Calculated properties

## Ru(0001) (clean surface), surface Ru atom (bonded to 9 Ru, and to Ti of the adsorbate; level with the adsorbate-free surface's top heavy atom) beside the adsorbed product of the step Ti(NMe2)4 → Ti(NMe2)3* + NMe2*, adsorption density 0.99 nm⁻²
PBEsol ΔSCF on r2SCAN+rVV10 geometries results
remark: its lab check passed, but had no case like this; the product may have lower forms
Fermi-referenced Ru 3d5/2 XPS binding energy calibrated to a single measured peak: 279.59 eV
ΔE_B(Ru 3d5/2) relative to the substrate line: -0.41 eV

## bare RuAl(110) surface, surface Ru atom (bonded to 6 Al and 4 Ru, and to 2 Cl of the adsorbate; 0.2 Å above the adsorbate-free surface's top heavy atom) beside reacted WCl6 (split into Cl4W (on Al and Ru) and 2 × Cl (on Al and Ru)), adsorption density 1.00 nm⁻²
PBEsol ΔSCF on r2SCAN+rVV10 geometries results
remark: its lab check passed, but had no case like this; its calibration, in a metal, may not carry over; other products may be lower
Fermi-referenced Ru 3d5/2 XPS binding energy calibrated to a single measured peak: 278.89 eV